Simulation summary

The (100) surface of β-TaNO (P21/c) (9.8 Å film) was studied in hybrid DFT (HSE06), where its calculated energy gap equals 2.73 eV. In experiments on bulk TaNO (P21/c), the band gap is 2.4 eV (powder, metal-loaded photocatalyst).